## In-Y co-doped wurtzite AlN with 8.33% In and 8.33% Y on the cation sites, zero external stress, random alloy modelled by one Al40In4Y4N48 SQS, no domain walls
r²SCAN+rVV10 results
remark: not checked against measurements
piezoelectric tensor component e33: 1.55 C m⁻²
piezoelectric tensor component e31: -0.63 C m⁻²
piezoelectric tensor component e15: -0.38 C m⁻²
piezoelectric stress constant e31,f of a clamped thin film: -1.16 C m⁻²